{"formula": "ordered AgGaS1.5Te0.25Se0.25", "sg": "P1", "case": "Mg substitutional on Ga (MgGa) (site 3 of 4), 12.5% Mg", "xc": "r2SCAN0", "theoretical energy of the lowest unoccupied state relative to the highest occupied state [eV]": 0.000}
{"formula": "ordered WS1.75Se0.25", "sg": "P3m1", "case": "Cl substitutional on S (ClS) (site 2 of 7), 14.3% Cl", "xc": "PBE+D3(BJ)", "theoretical energy of the lowest unoccupied state relative to the highest occupied state [eV]": 0.000}
{"formula": "AlIn3NSb3", "sg": "R3m", "case": "Si substitutional on N (SiN), under +1.2% of biaxial strain in the (0001) plane (on the ordered crystal's own axes), 1 in 4", "xc": "PBE+D3(BJ)", "theoretical energy of the lowest unoccupied state relative to the highest occupied state [eV]": 0.000}
{"formula": "stannite Cu2CdGeSe4", "sg": "I-42m", "xc": "HSE06 hybrid DFT", "theoretical energy of the lowest unoccupied state relative to the highest occupied state [eV]": 0.858}
{"formula": "2H-WS2", "sg": "P63/mmc", "case": "neutral W self-interstitial (W_i), 24-atom cell", "xc": "rev-vdW-DF2", "theoretical energy of the lowest unoccupied state relative to the highest occupied state [eV]": 0.000}
{"formula": "WCr2Si6", "sg": "C222", "xc": "rVV10", "theoretical energy of the lowest unoccupied state relative to the highest occupied state [eV]": 0.178}
{"formula": "ordered Hg0.5Zn0.5Se0.5Te0.5", "sg": "R3m", "case": "P substitutional on Te (PTe), 1 in 7", "xc": "LAK", "theoretical energy of the lowest unoccupied state relative to the highest occupied state [eV]": 0.000}
{"formula": "In3GaSe2S2", "sg": "P3m1", "case": "neutral S vacancy (site 1 of 2), 32-atom cell", "xc": "PBE+D3(BJ)", "theoretical energy of the lowest unoccupied state relative to the highest occupied state [eV]": 0.527}
{"formula": "Sn5Ge2Si5", "sg": "Pmm2", "case": "As substituting for Si (site 4 of 5), 1 in 10", "xc": "GGA-PBEsol", "theoretical energy of the lowest unoccupied state relative to the highest occupied state [eV]": 0.000}
{"formula": "2H-MoSe2", "sg": "P63/mmc", "case": "In substituting for Mo, 25% In", "xc": "r2SCAN+D3(BJ)", "theoretical energy of the lowest unoccupied state relative to the highest occupied state [eV]": 0.000}
{"formula": "Al4P3As", "sg": "Pm", "case": "neutral Al-on-P antisite (site 1 of 3), 32-atom cell", "xc": "PBE0@PBE", "theoretical energy of the lowest unoccupied state relative to the highest occupied state [eV]": 1.162, "total magnetic moment per cell [Bohr magnetons]": 2, "largest local magnetic moment (spin contribution) [Bohr magnetons]": 0.197}
{"formula": "trigonal Te", "case": "substitutional Se (SeTe), 1 in 27", "xc": "PBE+D3(BJ)", "theoretical energy of the lowest unoccupied state relative to the highest occupied state [eV]": 0.041}
{"formula": "C", "sg": "C2/m", "xc": "HSE06 hybrid DFT", "theoretical energy of the lowest unoccupied state relative to the highest occupied state [eV]": 0.052}
{"formula": "BiSb3Se6", "case": "neutral Se vacancy (VSe) (site 4 of 6) in a sheet, 20-atom cell", "xc": "GGA-PBEsol", "theoretical energy of the lowest unoccupied state relative to the highest occupied state [eV]": 0.000}
{"formula": "ordered PtTe0.25S0.75Se", "sg": "P3", "xc": "SCAN", "theoretical energy of the lowest unoccupied state relative to the highest occupied state [eV]": 0.000}
{"formula": "ordered Si0.5Ge0.375Sn0.125", "sg": "Pm", "case": "under +0.75% of biaxial strain in the (100) plane (on the ordered crystal's own axes)", "xc": "HSE06 hybrid DFT", "theoretical energy of the lowest unoccupied state relative to the highest occupied state [eV]": 0.056}
{"formula": "Sn2SSe3", "sg": "P-3m1", "case": "Cl substituting for Se (site 3 of 3), 16.7% Cl", "xc": "PBE+D3", "theoretical energy of the lowest unoccupied state relative to the highest occupied state [eV]": 0.000}
{"formula": "Ge2Y2Te5", "sg": "P-3m1", "case": "neutral Y self-interstitial (Y_i), 36-atom cell", "xc": "WC", "theoretical energy of the lowest unoccupied state relative to the highest occupied state [eV]": 0.000}
{"formula": "In4Al2As3Sb3", "sg": "P3m1", "xc": "HSEsol", "theoretical energy of the lowest unoccupied state relative to the highest occupied state [eV]": 0.145}
{"formula": "RbLuOS", "sg": "R3m", "case": "I substitutional on S (IS), 1 in 7", "xc": "GGA-PBE", "theoretical energy of the lowest unoccupied state relative to the highest occupied state [eV]": 0.000}
{"formula": "ordered Si0.5Ge0.5", "sg": "P-3m1", "case": "P substitutional on Ge (PGe) (site 2 of 3), 1 in 24", "xc": "HSEsol", "theoretical energy of the lowest unoccupied state relative to the highest occupied state [eV]": 0.000}
{"formula": "CaCu2SnSe4", "sg": "I-4", "case": "Ni substitutional on Cu (NiCu) (site 1 of 2), 1 in 8", "xc": "GGA-PBEsol", "theoretical energy of the lowest unoccupied state relative to the highest occupied state [eV]": 0.000}
{"formula": "rhombohedral Sb2Te3", "sg": "R-3m", "case": "under +2% of biaxial strain in the (0001) plane", "xc": "HSE06@PBE", "remark": "doubtful: the step to a band edge, which was taken from another method's bands, may not hold here", "theoretical energy of the lowest unoccupied state relative to the highest occupied state [eV]": 0.000}
{"formula": "ordered Ga0.5Al0.5As", "sg": "P3m1", "case": "Sn substitutional on Ga (SnGa) (site 3 of 3), 1 in 9", "xc": "GGA-PBE", "theoretical energy of the lowest unoccupied state relative to the highest occupied state [eV]": 0.000}